DFT results

Within LDA, XA-type CoFe2Si (biaxial ε∥ = +3%, (001) plane) is found to have a μ_orb of the most magnetic element of 0.028 μB, an E(ε) − E(0) of 15.72 meV atom⁻¹ and a mean biaxial stress (tension positive) of 8.833 GPa.

Within LDA, CoCuRhTi [Pmmm] is found to have a μ_orb of the most magnetic element of 0.060 μB.

FeMgPd6 [P4/mmm] was studied in PBEsol, where its μ_orb of the most magnetic element equals 0.059 μB, its Poisson's ratio from the Hill-averaged bulk and shear moduli equals 0.341, its longitudinal sound speed in the polycrystalline material equals 4.949 km s⁻¹, its speed of sound (shear waves, polycrystal) equals 2.429 km s⁻¹ and its ΘD (elastic) equals 333.8 K.

MnPdNiGa [I-4m2] (+1% biaxial strain in the (001) plane) was studied in PBEsol, where its μ_orb of the most magnetic element equals 0.025 μB, its E(ε) − E(0) equals 1.477 meV atom⁻¹ and its mean biaxial stress (tension positive) equals 1.573 GPa.

CoRh5 [P-3m1] (under biaxial strain of +1% in the (0001) plane, other dimensions fixed) was studied in r2SCAN (remark: doubtful), where its μ_orb of the most magnetic element equals 0.107 μB, its E(ε) − E(0) equals 5.234 meV atom⁻¹ and its mean biaxial stress (tension positive) equals 6.006 GPa.

BaMn4P4Y [P4/mmm] (pressurized to 4.5 GPa) was studied in r2SCAN (remark: doubtful), where its μ_orb of the most magnetic element equals 0.023 μB.

Within PBEsol, F6MnTi [Fm-3m] (under biaxial strain of -1.5% in the (111) plane, other dimensions fixed) (remark: doubtful: the differences between the cells may be largely numerical noise or rounding) is found to have a μ_orb of the most magnetic element of -0.001 μB.

FeIr2Rh [I-4m2] was studied in LDA, where its μ_orb of the most magnetic element equals 0.110 μB.

Al5CoTi2 [P4/mmm] was studied in PBEsol, where its μ_orb of the most magnetic element equals 0.048 μB, its Poisson's ratio from the Hill-averaged bulk and shear moduli equals 0.233, its longitudinal sound speed in the polycrystalline material equals 7.516 km s⁻¹, its speed of sound (shear waves, polycrystal) equals 4.437 km s⁻¹ and its ΘD (elastic) equals 599.7 K.

Within rVV10, Mn4Pd3Ni [I4/mmm] is found to have a μ_orb of the most magnetic element of 0.018 μB, a Poisson's ratio from the Hill-averaged bulk and shear moduli of 0.358, a longitudinal sound speed in the polycrystalline material of 4.774 km s⁻¹, a speed of sound (shear waves, polycrystal) of 2.248 km s⁻¹ and a ΘD (elastic) of 307.4 K.

Within WC, L12 Ni3Pt is found to have a μ_orb of the most magnetic element of 0.022 μB.

Within PBEsol, FeGeMn2 [P4/mmm] is found to have a μ_orb of the most magnetic element of 0.023 μB.

Within r2SCAN, BiNiPd6 [P4/mmm] (-1% strain applied along the [001] axis) (remark: doubtful) is found to have a μ_orb of the most magnetic element of 0.062 μB, an E(ε) − E(0) of 0.179 meV atom⁻¹ and a uniaxial stress σ (positive in tension) of -0.512 GPa.

AgCoCuNi [Pmm2] (-0.5% strain applied along the [001] axis) was studied in PBEsol, where its μ_orb of the most magnetic element equals 0.121 μB, its E(ε) − E(0) equals 0.194 meV atom⁻¹ and its uniaxial stress σ (positive in tension) equals -0.820 GPa.

Within LDA, VCo [Pm-3m] (-1.5% uniaxial strain along [111]) is found to have a μ_orb of the most magnetic element of 0.030 μB, an E(ε) − E(0) of 2.104 meV atom⁻¹ and a uniaxial stress σ (positive in tension) of -3.855 GPa.

Co3Hf2Mn [R-3m] (biaxial ε∥ = -0.5%, (0001) plane) was studied in r2SCAN (remark: doubtful), where its μ_orb of the most magnetic element equals 0.003 μB, its E(ε) − E(0) equals 0.756 meV atom⁻¹ and its mean biaxial stress (tension positive) equals -1.732 GPa.